formula, system, theory, remark, result
amorphous indium gallium zinc oxide with an atomic ratio of In:Ga:Zn = 1:1:2, "O atom (bonded to 1 Ga and 2 Zn; 3.33 Å from the defect) at interstitial H (charge +1; as a hydroxyl; nearest metals Zn at 2.4 Å, Zn at 2.6 Å, Zn at 2.8 Å, Ga at 2.9 Å and In at 3.0 Å)", HSE06 on r2SCAN geometries, such values missed their lab check; a learned potential made the glass; includes a lasting rearrangement of the glass, NQCC C_Q for ¹⁷O 5.18 MHz
non-crystalline In-Zn oxide of metal composition In:Zn = 2:1, "O atom (bonded to 3 In; 3.65 Å from the defect) at an O vacancy (charge 0; the missing O was bonded to 3 In; nearest metals In at 1.7 Å, In at 2.1 Å, In at 3.4 Å, In at 3.6 Å and In at 3.8 Å)", LAK on r2SCAN geometries, such values missed their lab check; a learned potential made the glass; it may ionize in a larger cell, NQCC C_Q for ¹⁷O 4.70 MHz
non-crystalline In-Ga oxide of metal composition In:Ga = 2:1, "O atom (bonded to 2 In and 2 Ga at 2.03 to 2.29 Å), pristine, quenched model 4", LAK on r2SCAN geometries, such values missed their lab check; a learned potential made the glass, NQCC C_Q for ¹⁷O 2.56 MHz
amorphous In-Ga-Zn oxide (In:Ga:Zn = 3:1:2), "O atom (bonded to 2 In and 2 Zn; 3.75 Å from the defect) at an O vacancy with one H 4.4 Å away (charge -1; as H on metal; the missing O was bonded to 3 In; the metals nearest to the vacant site are In at 1.5 Å, In at 2.2 Å, Ga at 2.5 Å, In at 2.7 Å and In at 3.5 Å)", LAK on r2SCAN geometries, "such values missed their lab check; a learned potential made the glass; it may ionize in a larger cell; metals trap two of the electrons, and in HSE06 such forms are almost never as stable as charge +1; includes a lasting rearrangement of the glass", NQCC C_Q for ¹⁷O -1.08 MHz
amorphous indium gallium zinc oxide with an atomic ratio of In:Ga:Zn = 3:1:1, "O atom (bonded to 3 In and 1 Zn; 2.95 Å from the defect) at an O vacancy holding one H (charge -1; as H on metal; the missing O was bonded to 2 In, 1 Ga and 1 Zn; nearest metals Zn at 2.0 Å, Ga at 2.1 Å, In at 2.3 Å, In at 2.5 Å and In at 3.2 Å)", HSE06 on r2SCAN geometries, "such values missed their lab check; a learned potential made the glass; it may ionize in a larger cell; metals trap two of the electrons, and in HSE06 such forms are almost never as stable as charge +1; the sign means little, as η is near 1", NQCC C_Q for ¹⁷O -2.16 MHz
amorphous indium gallium zinc oxide with an atomic ratio of In:Ga:Zn = 3:2:1, "O atom (bonded to 2 In, 1 Ga and 1 Zn at 1.91 to 2.23 Å), pristine, quenched model 7", LAK on r2SCAN geometries, such values missed their lab check; a learned potential made the glass, NQCC C_Q for ¹⁷O -1.18 MHz
non-crystalline In-Ga oxide of metal composition In:Ga = 1:5, "O atom (bonded to 2 In and 2 Ga; 3.15 Å from the defect) at interstitial H (charge -1; as a hydroxyl; nearest metals Ga at 2.6 Å, In at 2.7 Å, Ga at 2.8 Å, Ga at 2.9 Å and Ga at 3.2 Å)", r2SCAN meta-GGA, "such values missed their lab check; a learned potential made the glass; metals trap two of the electrons, and in HSE06 such forms are almost never as stable as charge +1; includes a lasting rearrangement of the glass", NQCC C_Q for ¹⁷O -1.49 MHz; EFG asymmetry parameter η 0.84
amorphous indium gallium zinc oxide with an atomic ratio of In:Ga:Zn = 1:3:6, "O atom (bonded to 1 Ga and 2 Zn at 1.81 to 1.95 Å), pristine, quenched model 6", LAK on r2SCAN geometries, such values missed their lab check; a learned potential made the glass, NQCC C_Q for ¹⁷O 4.55 MHz
amorphous-phase Ga₂O₃, "O atom (bonded to 3 Ga; 2.69 Å from the defect) at interstitial H (charge -1; as H on metal; nearest metals Ga at 1.5 Å, Ga at 2.5 Å, Ga at 2.8 Å, Ga at 3.2 Å and Ga at 3.4 Å)", r2SCAN meta-GGA, such values missed their lab check; a learned potential made the glass; usually not the lowest form at this charge, NQCC C_Q for ¹⁷O 5.27 MHz; EFG asymmetry parameter η 0.39
amorphous InGaZnO₄ cooled from the melt at 270 K/ps, "O atom (of a hydroxyl; neighbours Ga at 1.85 Å (which has 4 O), Zn at 2.00 Å (4 O); H at 0.974 Å; 0.97 Å from the defect) at interstitial H (charge +1; as a hydroxyl; nearest metals Ga at 2.4 Å, Zn at 2.5 Å, Ga at 3.2 Å, Ga at 3.3 Å and In at 3.4 Å)", LAK on r2SCAN geometries, such values missed their lab check; a learned potential made the glass, NQCC C_Q for ¹⁷O -6.53 MHz; EFG asymmetry parameter η 0.49
non-crystalline In-Zn oxide of metal composition In:Zn = 1:5, "O atom (bonded to 4 Zn at 1.93 to 2.28 Å), pristine, quenched model 4", r2SCAN with semicore states, such values missed their lab check; a learned potential made the glass, NQCC C_Q for ¹⁷O 0.91 MHz
non-crystalline Ga-Zn oxide of metal composition Ga:Zn = 1:2, "O atom (bonded to 1 Ga and 3 Zn; 3.09 Å from the defect) at an O vacancy holding two H (charge 0; as two H on metals; the missing O was bonded to 1 Ga and 3 Zn; nearest metals Ga at 1.7 Å, Zn at 2.2 Å, Zn at 2.4 Å, Zn at 2.5 Å and Zn at 3.3 Å)", r2SCAN meta-GGA, such values missed their lab check; a learned potential made the glass; includes a lasting rearrangement of the glass, NQCC C_Q for ¹⁷O -2.21 MHz; EFG asymmetry parameter η 0.15